## bare m-HfO2(-111) surface, I atom (in I3Ti; bonded to Ti, and to Hf of the surface) of reacted TiI4 (split into I3Ti (on Hf and O) and I (on Hf)), surface coverage 0.76 nm⁻²
r²SCAN ΔSCF on r²SCAN+rVV10 geometries results
remark: its lab check passed, but had no case like this; other products may be lower
I 3d5/2 binding energy (referenced to the vacuum level of the adsorbate-free surface, calibrated to one measured line): 624.77 eV

## amorphous In-Ga-Zn-O (In:Ga:Zn = 3:2:1), O atom (of a hydroxyl; neighbours Ga at 1.99 Å (which has 5 O), Ga at 2.04 Å (6 O); H at 0.984 Å; 0.98 Å from the defect) at interstitial H (charge -1; as a hydroxyl; nearest metals Zn at 2.4 Å, Ga at 2.4 Å, Ga at 2.5 Å, Ga at 2.7 Å and In at 2.9 Å)
LAK ΔSCF on r²SCAN geometries results
remark: a learned potential made the glass; metals trap two of the electrons, and in HSE06 such forms are almost never as stable as charge +1; includes a lasting rearrangement of the glass; without the cell's charged background, about 0.2 eV higher per unit of positive charge
ΔE_B(O 1s) with respect to the pristine-film O average: 0.55 eV

## a-InZnO (In:Zn = 1:5), H atom (neighbours Zn at 1.80 Å (which has 3 O), In at 1.91 Å (4 O); nearest O at 3.01 and 3.05 Å) at an O vacancy holding one H (charge +1; as H on metal; the missing O was bonded to 1 In and 3 Zn; nearest metals In at 2.0 Å, Zn at 2.1 Å, Zn at 2.3 Å, Zn at 3.1 Å and Zn at 3.2 Å)
HSE06 on r²SCAN geometries results
remark: such values missed their lab check, which had only other elements; a learned potential made the glass
²H quadrupole coupling constant C_Q: 0.035 MHz
electric field gradient asymmetry parameter: 0.88

## single cobalt adatom on Cu(100) whose surface layer is a quarter Pb
transition-state theory on RPBE with r²SCAN+rVV10's prefactor results
remark: not checked against measurements; the adatom is metastable, as it's lower once it enters or rearranges the surface; the added element's arrangement is assumed
surface-diffusion hop rate per path, lowest-barrier direction, 25 °C: 15000 s⁻¹
surface-diffusion hop rate per path, lowest-barrier direction, 100 °C: 720000 s⁻¹
surface-diffusion hop rate per path, lowest-barrier direction, 250 °C: 6.1e+07 s⁻¹
surface-diffusion hop rate per path, lowest-barrier direction, 400 °C: 7.1e+08 s⁻¹

## ZrN (zirconium(III) nitride) [Fm-3m], Hf diffusion by exchange with a vacancy, on the Zr sublattice, in a pair with one Zr vacancy
optB86b-vdW on r²SCAN geometries results
remark: the same calculation in r2SCAN missed its lab check
Q at fixed vacancy concentration: 4.53 eV

## the reaction N2O* → N2* + O* on Ir(111) precovered with 1.9 (MeCp) per nm², 1.61 nm² cell
harmonic transition-state theory on r²SCAN+rVV10//rev-vdW-DF2 results
remark: the same calculation in rev-vdW-DF2 missed its lab check on clean surfaces' barriers
log10(k_f/s⁻¹) at 200 °C: 12.7
log10(k_f/s⁻¹) at 300 °C: 12.8
log10(k_f/s⁻¹) at 400 °C: 12.8
common logarithm of the rate constant of the back reaction in s⁻¹ per site, at 300 °C and unit coverages: -6.7
log10 of the reactive uptake coefficient at 300 °C, excluding site blocking by the layer: 0.0

## zincblende gallium monoarsenide [F-43m], complex of a Si atom occupying an As lattice site and the Ga vacancy, charge -1, spin 1/2, about Cs symmetry, nucleus: Si with 3 Ga at 2.40 Å, part of the defect, 4.15 Å from the atom with the most spin
DFT-HSE06 results
remark: this charge is never the stable one
site spin magnetisation (Voronoi-cell integration): -0.003 electrons
spin-up minus spin-down p occupation in the atom's PAW sphere: -0.001 electrons

## perovskite phase of PbTiO3, (111) orientation, film under 0% biaxial strain, in Cm, with pseudocubic a ≤ b ≤ c, single domain, 0 K, constant-strain (clamped)
DFT (LDA) results
remark: the same calculation in r2SCAN+rVV10 missed its lab check; the field probably drives it into or near another form; the cell is polar, so this may be a frozen ferroelectric's response
out-of-plane dielectric constant between fields of ±1 MV/cm: 280
out-of-plane induced polarization at 1 MV/cm (stiffer sense): 12.88 μC/cm2
energy-storage density W at 1 MV/cm normal to the film in the stiffer sense: 5.56 J/cm³

## GaAlAs2 (P-4m2) with Cd on 6.25% of the Ga sites (6.8×10²⁰ cm⁻³), ordered alloy, periodic array of neutral dopants, at the undoped r2SCAN lattice, no spin-orbit coupling
DFT-r2SCAN results
remark: not checked against measurements
depth of the Fermi level below the VBM (pristine host, same hole density, compensating jellium): 0.185 eV

## one nickel atom adsorbed on a 1T-phase PtS2 monolayer
DFT-PBEsol results
remark: the same calculation in r2SCAN+rVV10 missed its lab check on barriers
adatom migration barrier for hopping in the most favorable direction: 0.346 eV

## hydroxyl-covered anatase TiO2(001) with a terminal OH density of 4.7 × 10¹⁴ cm⁻², Cl atom (bonded to Al; accepting an H bond from O) of intact adsorbed AlMe2Cl, surface coverage 0.78 nm⁻²
HSE06 ΔSCF on r²SCAN+rVV10 geometries results
remark: its lab check passed, but had no case like this; the real surface's full reconstruction is left out; at best metastable, as a reacted form is lower
Cl 2p3/2 binding energy (referenced to the vacuum level of the adsorbate-free surface, calibrated to one measured line): 203.74 eV

## polar orthorhombic (Pca21) HfO2 with Y on 3.12% of the cation sites and P on 3.12% of the cation sites, stress-free, one quasi-random Hf30YPO64 cell, uniform polarization reversal through the tetragonal structure
r²SCAN+rVV10 results
remark: not checked against measurements; probably an upper bound
ferroelectric switching barrier: 30.2 meV per formula unit